Calculated properties

At the r2SCAN+U level, Ba3CrZr2O9 (space group C2/m) shows a hole effective mass along [10−1] of 4.0 m0, a mh* along b of 4.7 m0 and a hole effective mass at 19° from [101] of 12 m0.
At the r2SCAN level, FeMn2Pt5 (space group Cmmm, No. 65) shows a Fermi-level density of states g(EF) in the presence of SOC of 0.44 per eV per atom and a cohesive energy with SOC of 5.10 eV atom⁻¹.
According to r2SCAN, C3La3Mo (space group Cmcm, No. 63) has an electronic DOS at the Fermi energy of 0.27 per eV per atom.
At the r2SCAN level, Mo4PtTa5 (space group P4/mmm, No. 123) shows a B0 of 244 GPa.
At the r2SCAN level, Ge3V2Zr3 (space group P63/mcm, No. 193) shows a formation enthalpy of -0.75 eV atom⁻¹.
According to r2SCAN, Kurrol's salt KO3P has a B0 of 29 GPa.
At the r2SCAN+U level, Li4Cu3Mn(PO4)4 (space group Pm) shows a Mn local moment of 4.20 Bohr magnetons.
At the r2SCAN+U level, NbNiO4 (space group C2/m, No. 12) shows a magnitude of CQ(Nb) of 38.0 MHz and a highest nuclear quadrupole resonance frequency of niobium of 6.33 MHz.
According to HSE06, Rb5Ti2F12 (space group P1) has a calculated minimum direct band gap of 1.49 eV.
According to r2SCAN, Mg2NSc6 (space group Fm-3m, No. 225) has an ε′(633 nm) of -6.9 and a dielectric loss factor ε″ at 633 nm wavelength of 14.
At the r2SCAN+U level, O8PuSe2Sr (space group P-1, No. 2) shows a volume per atom of 16.6 Å3/atom.
According to r2SCAN, Co4Nb2P3 (space group P-62m, No. 189) has a B0 of 245 GPa.
At the r2SCAN level, Ta2VMo6 (space group C2/m) shows an elastic stiffness constant C46 of 28.0 GPa.
According to r2SCAN, Bi3Cl2LiO4 (space group Amm2, No. 38) has an energy separation between the two highest valence bands of 0.11 eV.
At the r2SCAN level, BaGe2Zn2 (space group P4/nmm, No. 129) shows a number of electrons in occupied 5p states per Ba atom of 6.0, a band center ε_5p − EF of occupied Ba states of -13.48 eV, a number of electrons in occupied 3d states per Zn atom of 10, a band center ε_3d − EF of occupied Zn states of -7.47 eV, a number of electrons in occupied 4s states per Ge atom of 1.7 and a band center ε_4s − EF of occupied Ge states of -8.26 eV.
At the r2SCAN level, Co5Ga4Mn (space group P4/mmm, No. 123) shows an elastic stiffness constant C11 of 235 GPa, an elastic stiffness constant C12 of 144 GPa, an elastic stiffness constant C13 of 135 GPa, an elastic stiffness constant C33 of 295 GPa, an elastic stiffness constant C44 of 123 GPa and an elastic stiffness constant C66 of 137 GPa.